According to r²SCAN molecular dynamics, one impact of a neutral 25 eV Ar atom on Si(111) bearing one H on each top Si atom, 7.8 per nm² of these then exchanged for Cl (incident along the normal, on a line that passes 1.72 Å from Cl 2.1 Å above the top and 1.72 Å from Si at the top, slab at 0 K) (remark: one trajectory, not a mean) has a kinetic energy of the atoms that stay (at the run's end, after 535 fs) of 4.60 eV, a gain in potential energy (at the run's end, after 535 fs) of 11.26 eV and an energy carried off by the damping that stands for the surrounding solid (at the run's end, after 535 fs) of 8.99 eV.
At the r²SCAN molecular dynamics level, one impact of a neutral 25 eV Ar atom on (101) face of α-cristobalite SiO2 functionalized with 4.9 Si–H per nm² (incident along the normal, on a line that passes 0.66 Å from H 0.8 Å above the top and 1.16 Å from Si 0.5 Å below the top, slab at 0 K) (remark: the total energy wasn't well conserved; an atom too slow to escape was removed all the same; one trajectory, not a mean) shows a kinetic energy of the atoms that stay (at the run's end, after 552 fs) of 4.30 eV, a gain in potential energy (at the run's end, after 552 fs) of 8.64 eV and an energy carried off by the damping that stands for the surrounding solid (at the run's end, after 552 fs) of 10.63 eV.